Calculated properties

According to rev-vdW-DF2, MoO3/Mo(321) (remark: this method missed its lab check on binding energies) has a harmonic Gibbs free energy of adsorption at 10 Pa and 200 °C of -5.97 eV, a harmonic Gibbs free energy of adsorption at 10 Pa and 300 °C of -5.69 eV and a harmonic Gibbs free energy of adsorption at 10 Pa and 400 °C of -5.41 eV.